Calculated properties

When YGeI in P-3m1 (compare: mixture) is calculated with RPBE against the same mixture, the energy in RPBE above the mixture of its competing phases is 70 meV per atom. We ran RPBE against the same mixture on Si8BAs in #1 (compare: mixture) and found that its energy in RPBE above the mixture of its competing phases is 48 meV per atom. When Li3(N3)Br2 in #12 (compare: mixture) is calculated with RPBE against the same mixture, the energy in RPBE above the mixture of its competing phases is 79 meV per atom. We ran RPBE against the same mixture on RbKSn4 in #8 (compare: mixture) and found that its energy in RPBE above the mixture of its competing phases is 44 meV per atom. We ran RPBE against the same mixture on ScCoSi2 in Cmcm (compare: mixture) and found that its energy in RPBE above the mixture of its competing phases is 55 meV per atom. We ran RPBE against the same mixture on ZrSi2-type TiGe2 (compare: mixture) and found that its energy in RPBE above the mixture of its competing phases is 23 meV per atom. When Lu6(BO3)4(CO3)2(C2O4) in P21/c (compare: mixture) is calculated with RPBE against the same mixture, the energy in RPBE above the mixture of its competing phases is 15 meV per atom. We ran RPBE against the same mixture on Zr5Sb4 in #193 (compare: mixture) and found that its energy in RPBE above the mixture of its competing phases is 45 meV per atom.